Simulation summary

| Compound | Space group | experiment | Functional | Maximum local magnetic moment [Bohr magnetons] | Js [T] | Absolute spin polarisation at the Fermi level [%] | min(E_non-FM) − EFM [meV per magnetic atom] |
|---|---|---|---|---|---|---|---|
| UPd2Ge2 | I4/mmm | ordered moment 2 μB (ThCr2Si2 type, for U) | r²SCAN+rVV10 | 2.52 | 0.00 | 0.0 | -56 |